{"compound": "Mn3N", "space_group": "#182", "method": "WC", "mean density of states in a window of roughly ±0.2 eV centred on E_F [states/eV per atom]": 1.196, "spin polarization P close to the Fermi level [%]": 21.03, "largest on-site spin moment [μ_B]": 1.201}
{"compound": "Sc4SnSbTe2", "space_group": "#10", "method": "LDA", "mean density of states in a window of roughly ±0.2 eV centred on E_F [states/eV per atom]": 0.360}
{"compound": "Ti2MoAl3", "space_group": "#65", "method": "PBEsol", "mean density of states in a window of roughly ±0.2 eV centred on E_F [states/eV per atom]": 0.669}
{"compound": "NbRu2Al6", "space_group": "#69", "method": "PBEsol", "mean density of states in a window of roughly ±0.2 eV centred on E_F [states/eV per atom]": 0.813, "spin polarization P close to the Fermi level [%]": -2.21, "largest on-site spin moment [μ_B]": 0.256}